Formula  Symmetry  Method  Energy of formation [eV/atom]
PbSiN2  #33  r²SCAN  -0.54
Na2MgPdH6  Fm-3m  r²SCAN  -0.21